The N_O–N_O pair in m-hafnium oxide (3-fold Hf-coordinated O site (mean distance 2.08 Å) and 3-fold Hf-coordinated O site (mean distance 2.08 Å), total magnetic moment 0 μB for q = 0 and 1 μB for q = -1, metastable configuration for q = -1) was studied in r2SCAN (remark: it has rearranged away from the named sites; one charge is never the lowest (negative U); the host also self-traps holes; such energies were too low in their lab check), where its vertical optical emission energy, defect to valence band, charge -1 before capture equals 2.95 eV.